Crystal; Space group; Theory; Imaginary part of the interband dielectric function at 3 eV; Imaginary part of the interband dielectric function at 5 eV
Li3Au5; Cmmm; r²SCAN; 7.1; 4.3